First-principles data

rev-vdW-DF2 run on hydroxylated m-HfO2(-111) with 2.3 terminal and 2.3 bridging OH groups per nm², band of the Hf-O stretch of O bonded to C and Hf (mixed with the antisymmetric Hf-O stretch of O bonded to C and two Hf; one mode per cell) at the reacting site after the step O-H* + Hf(OMe)4 → O-Hf(OMe)3* + MeOH, 1.3 nm² cell (remark: such values missed their lab check in r2SCAN+rVV10; the product may have lower forms) finished: harmonic wavenumber = 471 cm-1
transition-state theory on rev-vdW-DF2//r2SCAN+rVV10 (no better than guessing on published processes) run on bare Cu(111) as against amorphous HfO2 with 6.7 × 10¹⁴ OH/cm², initial uptake of methoxo(methyl)bis(methylcyclopentadienyl)hafnium after the inhibitor pyridine (100 Pa; a full layer wherever it stays), precursor at 10 Pa (remark: this method missed its lab check on sticking probabilities; first steps on ideal surfaces, not a film's selectivity; one patch of a glass that a learned potential made; the limits are for a further step that takes 1 s or no time; this approach missed its lab check on selectivity; uptake on Cu(111) may be too low; uptake on HfO2 may be too low) finished: lower estimate of log10 of the relative uptake rate, Cu(111) vs. HfO2, at T = 150 °C = -7.8, lower estimate of log10 of the relative uptake rate, Cu(111) vs. HfO2, at T = 250 °C = -6.5, lower estimate of log10 of the relative uptake rate, Cu(111) vs. HfO2, at T = 350 °C = -5.3, upper bound for the uptake rate on Cu(111) relative to that on HfO2, as log10, at 150 °C = 0.4, upper bound for the uptake rate on Cu(111) relative to that on HfO2, as log10, at 250 °C = 0.2, upper bound for the uptake rate on Cu(111) relative to that on HfO2, as log10, at 350 °C = 0.3
ωB97M-V/SMD//B3LYP-D4 run on first intermediate along the pathway for aqueous Ga–P cleavage by HF in GaP modeled as the Ga(OH)2(H2O)-PH2 cluster, 6 further explicit waters, etchant at 1 mol/L, a path on which the metal first binds the new group; at this point: with the bond whole and a new group other than water on the metal finished: bond order (Wiberg) of the Ga–P linkage to the departing fragment = 0.97, intrinsic atomic orbital partial charge on the central gallium atom = 1.14 e, IAO atomic charge on the departing P atom = -0.20 e, Ga-F Wiberg bond order (new bond) = 0.52
LAK on r2SCAN geometries run on amorphous indium-gallium oxide (1:5 In:Ga), O atom (bonded to 3 Ga; 2.95 Å from the defect) at interstitial H (charge -1; as H on metal; nearest metals Ga at 1.5 Å, Ga at 2.5 Å, In at 2.5 Å, Ga at 3.0 Å and Ga at 3.2 Å) (remark: such values missed their lab check; a learned potential made the glass; usually not the lowest form at this charge; includes a lasting rearrangement of the glass) finished: ¹⁷O quadrupole coupling constant (C_Q) = 5.10 MHz
PBEsol ΔSCF on r2SCAN+rVV10 geometries run on clean Mo(110), surface Mo atom (bonded to 10 Mo, and to C of the adsorbate; level with the adsorbate-free surface's top heavy atom) beside intact adsorbed benzaldehyde, coverage 0.89 per nm² (remark: its lab check passed, but had no case like this) finished: Fermi-referenced Mo 3d5/2 XPS binding energy calibrated to a single measured peak = 227.71 eV, Mo 3d5/2 binding energy shift relative to the substrate peak = -0.19 eV
HISS run on interstitial hydrogen near the interface between Si3N4 and Si(001), 1.3 Å into the amorphous Si3N4 from interface 2, bonded to 1 N at charge +1, bonded to 1 Si at charge -1, Fermi level at the VBM of Si, against H2 molecules (remark: one site in one model; its depth differs with its charge; not checked against measurements) finished: E_f (q = -1) = 1.51 eV
HSE06 run on MgAl2O4 spinel (Fd-3m, no. 227), As interstitial (As_i) (remark: the guest may have taken a host atom's site) finished: nearest-neighbour As–Al distance, charge state -3 = 2.29 Å
r2SCAN-D4//ωB97X-D3(BJ) run on dissociative (e,2e) reaction of gas-phase WO2I leading to neutral WO2 and the I⁺ ion (remark: not checked against measurements; includes a large, rough spin-orbit shift) finished: minimum energy thermochemically required for the reaction at 0 K = 13.95 eV
r2SCAN run on amorphous indium-zinc oxide (1:2 In:Zn), O atom (bonded to 2 In and 2 Zn; 3.97 Å from the defect) at an O vacancy holding one H (charge -1; as H on metal; the missing O was bonded to 1 In and 3 Zn; nearest metals In at 1.9 Å, Zn at 1.9 Å, Zn at 2.3 Å, Zn at 2.4 Å and Zn at 3.6 Å) (remark: such values missed their lab check; a learned potential made the glass; it may ionize in a larger cell; metals trap two of the electrons, and in HSE06 such forms are almost never as stable as charge +1) finished: ¹⁷O quadrupole coupling constant (C_Q) = 3.85 MHz, EFG asymmetry parameter η = 0.44
rev-vdW-DF2 run on NO/TaSi2(10-12) adlayer system with Si termination, 1.53 nm² cell (remark: the surface itself rearranges; at best metastable in rev-vdW-DF2; lies above a mixture of thinner and denser layers in rev-vdW-DF2) finished: work function for an areal density of 8.5 adsorbates per nm² = 6.11 eV, Bader net charge per adsorbed species (mean) at 8.5/nm² = -1.31 e
rev-vdW-DF2 on r2SCAN+rVV10 geometries run on p-OSG (SiCOH) with 2 CH3 per 3 Si (cell composition Si27C18O45H54), one HF molecule, at one cell's bottleneck, centred 2.18 Å from the nearest atom of the undisturbed glass, closest contact H to H 2.25 Å (remark: not checked against measurements; the glass is a bond-switching model; a lower path may be missing) finished: Ea for permeation (highest transition state on the easiest route through the glass vs. the free gas) = -0.19 eV, activation energy for diffusion, from the most stable site to the top of the easiest path through the glass = 0.29 eV
RPBE run on GaN (P63mc), wurtzite structure, in shear on (0001) along [1-100], other stresses relaxed finished: true shear stress at a shear strain of 21% = 15.3 GPa, true shear stress at a shear strain of 24.5% = 16.8 GPa, true shear stress at a shear strain of 28% = 17.9 GPa, true shear stress at a shear strain of 31.5% = 18.7 GPa, true shear stress at a shear strain of 33% = 18.8 GPa, true shear stress at a shear strain of 35% = 18.6 GPa
LDA run on AlN, layered hexagonal, buckling suppressed by constraint, cation-site dopants Mg (25%) and Ta (12.5%), clamped to the wurtzite phase's (0001) plane at +2% biaxial strain, one quasi-random Al30Mg12Ta6N48 cell (remark: not checked against measurements) finished: relative energy (wurtzite film = 0) = 68.7 meV per formula unit
PBE0-D3(BJ) on r2SCAN+rVV10 geometries run on amorphous phase of Sc2O3, reaction Sc-O + H2O → Sc-OH + H-O of one molecule with one Sc-O bond, at one 2.31 Å bond picked as typical, with the attacked Sc bonded to 7 O, and the leaving O to 4 Sc at angles of 90°, 100° and 132° to the bond (remark: not checked against measurements; a learned potential made the glass; other bonds change too; the search is unsure in glasses with a metal) finished: initial-state energy (molecule next to the bond) referenced to the free gas and the bare glass = 0.72 eV
r2SCAN+rVV10 run on bare (110) surface of GaAs, etch step HBr(g) → Br (on 1 Ga) + H (on 1 As) (HBr splitting its H-Br bond, starting over Ga and As), 1.35 nm² cell (remark: its k-points omit Γ, so the gap may be too wide) finished: energy of the highest occupied state of the initial slab, referenced to vacuum = -5.55 eV, lowest unoccupied level of the slab relative to the vacuum level before reaction = -3.86 eV
r2SCAN run on amorphous Ga2O3, Ga atom (with a share of the trapped electrons; neighbours O at 1.95, 1.95, 2.04 and 2.05 Å; nearest metal Ga at 2.42 Å; 2.61 Å from the defect) at interstitial H (charge -1; as a hydroxyl; nearest metals Ga at 2.6 Å, Ga at 2.6 Å, Ga at 2.8 Å, Ga at 2.9 Å and Ga at 3.1 Å) (remark: not checked against measurements; a learned potential made the glass; metals trap two of the electrons, and in HSE06 such forms are almost never as stable as charge +1; includes a lasting rearrangement of the glass; without the cell's charged background, about 0.2 eV higher per unit of positive charge; with the core hole its sign may differ) finished: initial-state contribution to the Ga 1s binding energy shift from the average over Ga atoms in the defect-free film = -0.33 eV, Ga 1s binding energy shift in the initial-state approximation, relative to the same atom without the defect = 0.22 eV
RPBE//r2SCAN+rVV10 run on O-terminated TiN(111) with 1 ML O on the sites of the next N layer and H on 1/3 of the O atoms, reaction O-H* + MoO2Br2 → O-MoOBr2(OH)*, 0.93 nm² cell (remark: not checked against measurements) finished: ΔEr for forming the adsorbed products from the non-interacting reactants = -0.05 eV
rev-vdW-DF2 run on atomic Al adsorbed on Al-terminated γ-TiAl(110) finished: shortest Al-Ti distance (adsorbate Al, surface Ti) = 2.68 Å, nearest-neighbor distance from adsorbate Al to surface Al = 2.79 Å
HSE06 on r2SCAN geometries run on low-density amorphous InGaZnO4 (5.24 g/cm³), In atom (bonded to 5 O and 1 H; to 5 O without the defect; 2.12 Å from the defect) at interstitial H (charge -1; as H on metal; nearest metals In at 1.9 Å, In at 2.1 Å, Ga at 3.1 Å, Zn at 3.3 Å and Zn at 3.5 Å) (remark: such values missed their lab check, which had only other elements; a learned potential made the glass; usually not the lowest form at this charge) finished: QCC C_Q for In-115 = -128 MHz
scalar-relativistic CCSD(T) run on an isolated pair of neutral B and Cl atoms, lowest electronic state found, classical scattering by the repulsive part of the potential, by centre-of-mass energy (remark: not checked against measurements) finished: transport cross section at 100 eV = 1.97 Å², transport cross section at 300 eV = 0.962 Å², transport cross section at 1000 eV = 0.379 Å², transport cross section at 3000 eV = 0.137 Å²
LAK run on L12 NbZn3 (remark: not checked against measurements) finished: ρ₀ × λ, isotropic constant electron mean free path = 15.1 ×10⁻¹⁶ Ω m²
LAK + Boltzmann transport with a constant relaxation time run on orthorhombic La2Zn5Sn (Cmcm, no. 63), r2SCAN structure, axes a < c < b (remark: the same calculation in r2SCAN missed its lab check on Hall coefficients for a constant mean free path; the mean Hall coefficient's sign depends on the scattering that is assumed; so anisotropic that a polycrystal's value can lie far from the mean) finished: ordinary RH (B ∥ a, B → 0, 295 K) = -5.01 ×10⁻¹⁰ m³/C, low-field ordinary Hall constant at 295 K for a field applied along the b direction (positive if hole-like) = 2.42 ×10⁻¹⁰ m³/C, normal Hall coefficient at 295 K in a weak magnetic field parallel to c (negative for n-type conduction) = 8.44 ×10⁻¹⁰ m³/C, 295 K ordinary Hall coeff. (low field, avg. over directions, − for electrons, + for holes) = 1.95 ×10⁻¹⁰ m³/C
ωB97M-V//r2SCAN+rVV10 run on amorphous SiO2 with 4.1 OH/nm², methoxo(methyl)bis(methylcyclopentadienyl)hafnium adsorbed on a full inhibitor layer of acetic acid (bound by AcOH + OH* → C2H3O2* + H2O; 3.4 per nm²), 1.45 nm² cell (remark: not checked against measurements; one patch of a glass that a learned potential made; the slab has a lower form) finished: molecular adsorption energy (negative if bound) = -0.98 eV
rev-vdW-DF2 run on reaction Ir(EtCp)(chd)(g) + 9/2 CH3CH2OH(g) → Ir(s) + 9/2 CH3CHO(g) + 13/2 C2H4(g), chd: 1,3-cyclohexadiene (remark: this method missed its lab check, putting depositions too far uphill) finished: electronic reaction energy ΔEr = 5.08 eV, reaction free energy at 200 °C with each gas at 1 bar = -0.34 eV, reaction free energy at 300 °C with each gas at 1 bar = -1.30 eV, reaction free energy at 400 °C with each gas at 1 bar = -2.26 eV